We ran AM05 on a neutral missing As atom (VAs) (site 2 of 4) in PdCoAs6 in No. 12 (32-atom simulation cell) and found that its DOS near EF (about ±0.4 eV) is 0.346 states/eV per atom.